Computed values

* wurtzite AlN in P63mc, no. 186, (V_{Al}–O_{N}) defect complex, charge 0, spin 1, about Cs symmetry, nucleus: Al with 4 N at 1.87 to 1.89 Å, 1.87 Å from the atom with the most spin, mean of 2 alike, the lower in isotropic coupling's size of 2 such: PBEsol on HSE06 geometries (remark: the sign means little, as η is near 1) quadrupole coupling eQVzz/h of ²⁷Al 2.59 MHz
* clean Mo(110), tricarbonyl(cycloheptatriene)molybdenum adsorbed on a full inhibitor layer of butanal (bound by butanal → C4H7O* + ½ H2; 5.9 per nm²), A = 1.54 nm² per cell: rev-vdW-DF2//r2SCAN+rVV10 (remark: not checked against measurements) molecular adsorption energy (negative if bound) -0.46 eV